Computed values

Al4Hf2C5 (R-3m, rhombohedral), Br_i defect
functional: r2SCAN
remark: with one C atom pushed out of its site
volume that one added Br atom takes up: 28.0 Å³

Al2Hf5C3 (R-3m, rhombohedral), Br_i defect
functional: r2SCAN
remark: with one Al atom pushed out of its site
volume that one added Br atom takes up: 7.8 Å³